First-principles data

Compound & Symmetry & Functional & Result \\
\hline
Ta$_3$HfSr$_2$O$_7$ & I4mm, tetragonal & r²SCAN & net moment 0.0 μB per atom \\
TaTlO$_3$ & Fd$\bar{3}$m, cubic & HSE06 & calculated band gap 1.0 eV \\